With r2SCAN+rVV10 shifted to the HSE06 gap, we obtain for monoclinic C19H16N4O (space group Cc) a n at 589 nm along the indicatrix axis 26° from the crystallographic c axis of 1.74, a n (E ∥ b, λ = 589 nm) of 1.98 and a refractive index at 589 nm in a direction 37° from the a axis of 2.06. Calculations on monoclinic BS4SbSn (space group P21) with r2SCAN+rVV10 shifted to the HSE06 gap yield a n(589 nm, E ⊥ ab) of 2.82, a refractive index along the a axis at 589 nm of 2.99 and a n (E ∥ b, λ = 589 nm) of 3.36. With r2SCAN+U shifted to the HSE06 gap, we obtain for BaZnTiF7 (space group P21/c) a refractive index at 589 nm in a direction 24° from the a axis of 1.55, a n (E ∥ b, λ = 589 nm) of 1.56 and a n at 589 nm along the indicatrix axis 27° from the crystallographic c axis of 1.58. With r2SCAN shifted to the HSE06 gap, we obtain for monoclinic KO3S2 (space group Cc) a refractive index at 589 nm in a direction 28° from the a axis of 1.71, a n (E ∥ b, λ = 589 nm) of 1.73 and a n at 589 nm along the indicatrix axis 16° from the crystallographic c axis of 1.77. In the lab, it shows a refractive index of 1.6435 (at 589 nm, greatest principal value, 298 K).